bilayer of a-ZrO$_{2}$ on top of a-Al$_{2}$O$_{3}$, O atom (bonded to 3 Zr at 2.05 to 2.11 Å; 2.3 Å from the defect's centre; 1.6 Å into the amorphous ZrO2 from the interface) at an O vacancy (charge -1; spin moment 1 μB; 1.9 Å into the amorphous ZrO2 from the interface) in a stack / PBEsol ΔSCF on HSE06 geometries (remark: atoms' shifts narrowly missed their lab check; one small model of the interface) / initial-state part of the O 1s shift (relative to the mean line inside the amorphous ZrO2 without the defect): 0.02 eV / final-state (screening) part of the O 1s shift (relative to the mean line inside the amorphous ZrO2 without the defect): 0.02 eV
α-cristobalite SiO2(101) with 4.9 single silanols per nm², surface O atom (bonded to H and Si, and to Fe of the adsorbate; level with the adsorbate-free surface's top heavy atom) beside the adsorbed product of the step O-Fe(C5H5)* + HCOOH → O-Fe(O2CH)* + CpH (earlier: FeCp2 binds at O-H and loses Cp as CpH), coverage 0.61 per nm² / r2SCAN ΔSCF on r2SCAN+rVV10 geometries (remark: its lab check passed, but had no case like this; the product may have lower forms) / initial-state part of the O 1s shift (relative to the substrate's own line): 1.31 eV
hydroxylated h-La$_{2}$O$_{3}$(0001) with 10.0 OH nm⁻², O atom (in AlClHO; bonded to H and Al; accepting an H bond from O) of the adsorbed product of the step O-AlMeCl* + H2O → O-AlCl(OH)* + CH4 (earlier: AlMe2Cl monomer binds at O-H and loses Me as CH4), adsorbed at an areal density of 0.83/nm² / r2SCAN ΔSCF on r2SCAN+rVV10 geometries (remark: not checked against measurements; one of several forms of this termination; the surface is metastable, as it has a lower form; the product may have lower forms) / initial-state part of the O 1s shift (relative to O bonded to 2 H in gaseous H2O): -1.96 eV
bilayer of a-SiO$_{2}$ on top of a-InGaZnO$_{4}$, O atom (bonded to 1 H at 1.01 Å, 2 In at 2.12 to 2.19 Å and 1 W at 2.37 Å; bonded to the added H and W; 6.0 Å into the amorphous InGaZnO4 from the other interface) at W on Ga's site with added H (charge +3; spin moment 1 μB; 6.8 Å into the amorphous InGaZnO4 from the interface) in a stack / PBEsol ΔSCF on HSE06 geometries (remark: atoms' shifts narrowly missed their lab check; one small model of the interface; includes a wider rearrangement of the stack; an unsure alignment) / initial-state part of the O 1s shift (relative to the mean line inside the amorphous InGaZnO4 without the defect): 1.31 eV / final-state (screening) part of the O 1s shift (relative to the mean line inside the amorphous InGaZnO4 without the defect): 0.37 eV
hydroxylated monoclinic HfO2(-111), with 2.3 terminal OH and 2.3 bridging OH per nm², surface O atom (bonded to 2 Hf, and to Cu of the adsorbate; 0.7 Å below the adsorbate-free surface's top heavy atom) beside the adsorbed product of the step O-H* + Cu(hfac)(vtms) → O-Cu(vtms)* + Hhfac (vtms = vinyltrimethylsilane), coverage 0.76 per nm² / r2SCAN ΔSCF on r2SCAN+rVV10 geometries (remark: its lab check passed, but had no case like this; the product may have lower forms) / initial-state part of the O 1s shift (relative to the substrate's own line): -0.35 eV
monoclinic zirconium dioxide, Mg substitutional on Zr paired with a N substitutional on O (Mg$_{\mathrm{Zr}}$–N$_{\mathrm{O}}$), charge +3, on the O site with 3 Zr at 2.05 to 2.16 Å, atom: O with 1 N at 1.28 Å, 1 Mg at 2.24 Å and 2 Zr at 2.44 to 2.59 Å, 1.3 Å from the defect / r2SCAN ΔSCF (remark: such values missed their lab check) / initial-state part of the O 1s shift (relative to the same site in the perfect crystal): 4.47 eV
amorphous Al2O3 on β-Ga2O3(-201), O atom (bonded to 3 Al at 1.77 to 1.82 Å; 2.3 Å from the defect's centre; 2.8 Å into the amorphous Al2O3 from the interface) at an O vacancy (charge +1; spin moment 1 μB; 4.4 Å into the amorphous Al2O3 from the interface) in a stack / PBEsol ΔSCF on HSE06 geometries (remark: atoms' shifts narrowly missed their lab check; one small model of the interface; the glass has partly ordered) / initial-state part of the O 1s shift (relative to the same atom without the defect): 1.16 eV / final-state (screening) part of the O 1s shift (relative to the same atom without the defect): -0.27 eV
hydroxylated α-Al$_{2}$O$_{3}$(0001) slab carrying 15.3 bridging OH groups per square nanometer of surface, O atom (in CH3AlClO3; bonded to H and O; accepting an H bond from O, donating an H bond to Cl) of the adsorbed product of the step O-AlMeCl* + O3 → O-AlCl(CH2-OOOH)* (earlier: AlMe2Cl monomer binds at O-H and loses Me as CH4), adsorbed at an areal density of 0.73/nm² / r2SCAN ΔSCF on r2SCAN+rVV10 geometries (remark: its lab check passed, but had no case like this; the product may have lower forms) / initial-state part of the O 1s shift (relative to the substrate's own line): 2.80 eV
O-terminated TiN(111) (1 ML of O on the sites of the next N layer, with H on one third of the O atoms), O atom (in a molecule with no bond to the surface; bonded to H and C; accepting an H bond from O, donating an H bond to O) of intact adsorbed MeOH, adsorbed at an areal density of 1.08/nm² / r2SCAN ΔSCF on r2SCAN+rVV10 geometries (remark: not checked against measurements; an idealized termination) / initial-state part of the O 1s shift (relative to O bonded to H and C in gaseous MeOH, after adding the adsorbate-free surface's work function): 0.20 eV